First-principles data

A neutral missing aluminum atom in Al2FeSc [No. 123] (cell size N_atoms = 32) was studied in DFT (PBEsol), where its average nearest-neighbor outward relaxation at the defect site equals -0.021 Å and its maximum change in position of a host atom equals 0.075 Å.